Compound	Space group	System	Method	Remark	Result
gaseous MnBr3	-	name: manganese tribromide	ωB97M-V without VV10//ωB97X-D3(BJ)	not checked against measurements	average static electronic dipole polarizability 16.6 Å³
bond cleavage in Si2H6* to yield SiH3SiH2* and H* on Ru(0001) with an acetylacetonate adlayer of 1.9 ligands nm⁻²	-	1.59 nm² cell, acac: acetylacetonate	RPBE//rev-vdW-DF2	an adsorbate has partly split; an adsorbed state may be short-lived	Ea,rev (from separately adsorbed products) 0.26 eV
amorphous InGaZnO4 of low density (4.75 g/cm³)	-	O atom (bonded to 1 In and 2 Ga; 3.91 Å from the defect) at an O vacancy holding one H (charge -1; as H on metal; the missing O was bonded to 1 In and 3 Zn; nearest metals Zn at 1.7 Å, In at 2.0 Å, Zn at 2.3 Å, Zn at 3.1 Å and Zn at 3.2 Å)	LAK on r²SCAN geometries	such values missed their lab check; a learned potential made the glass; it may ionize in a larger cell; metals trap two of the electrons, and in HSE06 such forms are almost never as stable as charge +1	¹⁷O QCC (C_Q) 4.53 MHz
cubic boron nitride (BN)	F-43m	point defect C_B, charge state +1, free-carrier scattering neglected, defect concentration 1 × 10²⁰ cm⁻³	HSE06 (partly with r²SCAN force constants) + T-matrix and Boltzmann transport	the same calculation in r2SCAN missed its lab check on dopants that give free carriers; the defect's scattering is probably a little low	lattice thermal conductivity κL at room temperature for a boundary mean free path of 20 nm 67.8 W/mK; lattice thermal conductivity κL at room temperature for a boundary mean free path of 100 nm 215 W/mK; lattice thermal conductivity κL at room temperature for a boundary mean free path of 1000 nm 540 W/mK
wurtzite ZnO with 8.33% Na and 8.33% Y on the cation sublattice	-	zero stress, one Zn40Na4Y4O48 special quasirandom structure (SQS)	r²SCAN	not checked against measurements	vL along c at constant D 5.83 km s⁻¹
substrate-free ZrO2 film 8 cation layers thick, cut parallel to the (110) plane of the tetragonal P42/nmc crystal	-	indexing cell 3.6 Å × 3.6 Å × 5.2 Å, H2O uptake of 2 per 26 Å² per side	LDA on r²SCAN+rVV10 geometries	not checked against measurements	energy with respect to the bulk monoclinic (P21/c) phase and isolated H2O at 0 K -74.7 meV per cation; relative energy of the parent bulk polymorph, referenced to bulk monoclinic P21/c 54.7 meV per cation
(CH3)3CNH2(ads) → CH3C(CH2)(CH3)NH2(ads) + H(ads) on Ir(111) at a F precoverage of 11.6 nm⁻²	-	cell cross-section 1.03 nm^2	harmonic transition-state theory on rev-vdW-DF2	this method missed its lab check on clean surfaces' barriers; may be too fast, as any rise to the separated fragments isn't counted	log10 of the forward rate coefficient in s⁻¹ at 200 °C 9.0; log10 of the forward rate coefficient in s⁻¹ at 300 °C 9.6; log10 of the forward rate coefficient in s⁻¹ at 400 °C 10.1
bulk solid GaF3	R-3c	etch reaction GaF3(s) + 2 CH3OH(g) → GaF(OCH3)2(g) + 2 HF(g)	RPBE//r²SCAN+rVV10	only r2SCAN+rVV10 has a lab check's verdict	net reaction energy per atom removed 1.71 eV
dissociation of adsorbed H2 into 2 adsorbed H atoms on Mo(321) at a C precoverage of 7.2 nm⁻²	-	cell cross-section 1.11 nm^2	RPBE//rev-vdW-DF2	the surface itself rearranges; the clean surface's value is doubtful	TS energy shift, covered minus clean surface, gas-referenced 0.06 eV
BH3(CO) → BH2(CO) + H (gas phase)	-	-	ωB97M-V//ωB97X-D3(BJ)	not checked against measurements	0 K bond dissociation energy 3.30 eV
wurtzite ZnO	P63mc	Ni on Zn's site, charge +1, spin 3/2, about C3v symmetry, nucleus: Ni with 4 O at 1.86 to 1.87 Å, part of the defect and with the most spin	HSE06	transition-metal guests' couplings missed their lab check; the orbital term is left out, and may be large	⁶¹Ni anisotropic hyperfine coupling (A∥ − A_iso)/2 1.58 MHz
bare α-Al2O3(0001)	-	C atom (in CH3; bonded to 3 H, and to Al of the surface) of reacted SiMe3(OH) (split into C2H7OSi (on Al and O) and CH3 (on Al)), coverage 0.73 per nm²	r²SCAN ΔSCF on r²SCAN+rVV10 geometries	its lab check passed, but had no case like this; other products may be lower	C 1s binding energy (referenced to the vacuum level of the adsorbate-free surface, calibrated to one measured line) 288.14 eV